rhenium-doped 2H-MoS$_{2}$ (P63/mmc) at a doping concentration of 2.3×10²¹ cm⁻³ (12.5% of Mo sites), layered bulk crystal, periodic neutral dopants, pristine r2SCAN+rVV10 cell, no SOC
functional: TASK on r2SCAN+rVV10 geometries
remark: not checked against measurements
carrier group velocity at the Fermi surface divided by that of the pristine host band, corrected for the array's zone folding: 1.12
spectral weight of the unfolded band at the Fermi surface: 84 %
Re-derived fraction of the band at the Fermi level E$_{F}$: 15 %
band weight on replaced host atom (undoped, at FS): 8.8 %

heavily doped SiGe (F-43m) with 3.12% substitution of Ge by Pb ([Pb] = 7.3×10²⁰ cm⁻³), ordered alloy, neutral dopants in a periodic supercell, undoped r2SCAN lattice parameters, without SOC
functional: TASK on r2SCAN geometries
remark: not checked against measurements
zone-folding-corrected conduction-band group velocity relative to the undoped band's, at the Fermi level that one electron per dopant would give: 1
spectral weight of the unfolded conduction band at the level corresponding to one electron per dopant: 94 %
Pb-derived fraction of the conduction band (CB) at the nominal Fermi level for one electron per impurity: 2.4 %
CB weight on replaced host atom (undoped, at E$_{F}$ for n = N$_{dopant}$): 1.6 %